HSE06 on r2SCAN geometries run on indium zinc oxide (amorphous, 5 In per 1 Zn), Zn atom (bonded to 4 O; 2.57 Å from the defect) at interstitial H (charge -1; as a hydroxyl; nearest metals Zn at 2.5 Å, Zn at 2.6 Å, In at 2.7 Å, In at 2.7 Å and In at 2.8 Å) (remark: such values missed their lab check; a learned potential made the glass; it may ionize in a larger cell; metals trap two of the electrons, and in HSE06 such forms are almost never as stable as charge +1) finished: quadrupole coupling C_Q of ⁶⁷Zn = 19.1 MHz
LAK on r2SCAN geometries run on amorphous indium gallium zinc oxide with an atomic ratio of In:Ga:Zn = 1:3:6, Zn atom (bonded to 4 O; 3.48 Å from the defect) at interstitial H (charge -1; as a hydroxyl; nearest metals Zn at 2.4 Å, Ga at 2.4 Å, Ga at 2.6 Å, Ga at 2.8 Å and Zn at 3.1 Å) (remark: such values missed their lab check; a learned potential made the glass; metals trap two of the electrons, and in HSE06 such forms are almost never as stable as charge +1) finished: quadrupole coupling C_Q of ⁶⁷Zn = -19.6 MHz
LAK on r2SCAN geometries run on gallium zinc oxide (amorphous, 1 Ga per 1 Zn), Zn atom (bonded to 4 O; 2.09 Å from the defect) at an O vacancy (charge 0; the missing O was bonded to 2 Ga and 1 Zn; nearest metals Ga at 1.2 Å, Ga at 1.6 Å, Zn at 2.1 Å, Zn at 2.8 Å and Ga at 3.2 Å) (remark: such values missed their lab check; a learned potential made the glass) finished: quadrupole coupling C_Q of ⁶⁷Zn = -19.9 MHz
HSE06 on r2SCAN geometries run on amorphous indium gallium zinc oxide with an atomic ratio of In:Ga:Zn = 1:3:2, Zn atom (bonded to 4 O; 2.66 Å from the defect) at interstitial H (charge -1; as a hydroxyl; nearest metals Zn at 2.6 Å, Zn at 2.7 Å, Ga at 2.7 Å, In at 2.8 Å and Ga at 2.9 Å) (remark: such values missed their lab check; a learned potential made the glass; metals trap two of the electrons, and in HSE06 such forms are almost never as stable as charge +1) finished: quadrupole coupling C_Q of ⁶⁷Zn = 20.0 MHz